Computed values

Task: estimate the HSE result for a Sc_{Hf} center in polar orthorhombic HfO2 (space group No. 29) (net spin 2 μB at charge +1 and 1 μB at charge 0) (remark: the same atoms are lower as another defect; such energies were too low in their lab check).
Answer: vertical emission energy if radiative (electron capture at charge +1) 4.31 eV and vertical photoionization energy (hole release from charge +1) 1.78 eV